Simulation summary

When Rb2AuBr7 in I4/mmm is calculated with r²SCAN+rVV10, the average volume per atom is 35.0 A^3/atom.
We ran DFT (r2SCAN) on Mg2Sc6CN in Fm-3m and found that its ε′(633 nm) is 6.7 and its imaginary part of the relative permittivity at 633 nm is 16.
We ran DFT (r2SCAN) on Bi2Ir3S2 in C2/m and found that its imaginary part of the interband dielectric function at 3 eV is 16 and its imaginary part of the interband dielectric function at 5 eV is 8.5.
When Sm5As2O10Cl in C2/m is calculated with hybrid DFT (HSE06) (remark: 4f levels left out), the calculated band gap is 4.54 eV.
When InKS2 in C2/c is calculated with r²SCAN+rVV10, the elastic tensor component C11 is 46.8 GPa, the elastic tensor component C12 is 26.1 GPa, the elastic tensor component C13 is 19.4 GPa, the elastic tensor component C22 is 46.5 GPa, the elastic tensor component C23 is 19.1 GPa and the elastic tensor component C33 is 50.5 GPa.
When Ge2P2S6 in Pc is calculated with r²SCAN+rVV10, the nearest-neighbour bond length d(P–S) is 2.01 Å and the nearest-neighbour bond length d(Ge–S) is 2.44 Å.
When Fe6IrGe in P4/mmm is calculated with DFT (r2SCAN), the Fe–Fe nearest-neighbor distance is 2.53 Å, the nearest-neighbour bond length d(Fe–Ir) is 2.53 Å and the nearest-neighbour bond length d(Fe–Ge) is 2.54 Å.
When ZnAu2Sr2 in Immm is calculated with DFT (r2SCAN), the DOS at EF is 0.35 per eV per atom.